{"compound": "hexagonal MnCoGe2 (manganese cobalt germanide)", "space_group": "#191", "method": "r²SCAN", "average DOS within approximately ±0.4 eV of the Fermi level [states/eV per atom]": 0.470, "electron spin polarization in an energy window around EF [%]": -13.65, "largest on-site spin moment [μ_B]": 2.190}